Q: What does ωB97M-V//ωB97X-D3(BJ) give for the homogeneous gas reaction in which GeCl₃CH₃ and Al(CH₃)₃ swap ligands to yield GeCl₂(CH₃)₂ and Al(CH₃)₂Cl (remark: not checked against measurements)?
A: The reaction enthalpy at 298 K is -103.0 kJ/mol, the Gibbs energy of reaction at 100 °C and 1 bar is -105.7 kJ/mol, the Gibbs energy of reaction at 200 °C and 1 bar is -106.7 kJ/mol, the Gibbs energy of reaction at 300 °C and 1 bar is -107.7 kJ/mol and the Gibbs energy of reaction at 400 °C and 1 bar is -108.7 kJ/mol.

Task: estimate the PBEsol on HSE06 geometries result for an N vacancy (charge 0; spin moment 1 μB; 6.2 Å into the GaN from the interface at the N face (000-1) of GaN; nearest its centre are Ga at 1.9 Å, Ga at 1.9 Å and Ga at 1.9 Å) in a stack of fully strained Al₀.₂₅Ga₀.₇₅N on (0001) GaN (remark: atoms' shifts narrowly missed their lab check; one small model of the interface; the alloy is an ordered stand-in).
Answer: initial-state Ga 2p binding-energy shift caused by the defect (mean over 4 atoms 1.9 Å from the defect's centre) 0.36 eV, initial-state N 1s binding-energy shift caused by the defect (mean over 5 atoms 3.1 Å from the defect's centre) 0.15 eV, initial-state N 1s binding-energy shift caused by the defect (mean over 6 atoms 3.2 Å from the defect's centre) 0.02 eV, initial-state Ga 2p binding-energy shift caused by the defect (one atom 3.2 Å from the defect's centre) -0.01 eV and initial-state N 1s binding-energy shift caused by the defect (one atom 3.3 Å from the defect's centre) -0.02 eV

Q: What does ωB97M-V/SMD//B3LYP-D4 give for the splitting of the silicon model compound Si(OH)₃-SiH(SiH₃)₂ at the Si-Si bond by the HF₂⁻ anion in water (microsolvated by 3 extra waters, 1 mol/L etchant, associative route) (remark: this method missed its lab check)?
A: The gas-phase electronic part of the Gibbs energy barrier at 25 °C is -98.4 kJ/mol, the continuum solvation part of the Gibbs energy barrier at 25 °C is 75.9 kJ/mol, the zero-point part of the Gibbs energy barrier at 25 °C is 12.8 kJ/mol, the thermal enthalpy part of the Gibbs energy barrier at 25 °C is -1.6 kJ/mol and the entropic (-TΔS) part of the Gibbs energy barrier at 25 °C is 57.4 kJ/mol.

Task: estimate the rev-vdW-DF2 with HSE06 band edges result for Sb on Cd's site in Mg3CdTe4 (P-43m) (an ordered alloy, with the pure elements as reservoirs) (remark: not checked against measurements).
Answer: formation energy with Fermi level in mid gap 1.85 eV and most stable charge with Fermi level in mid gap 1 e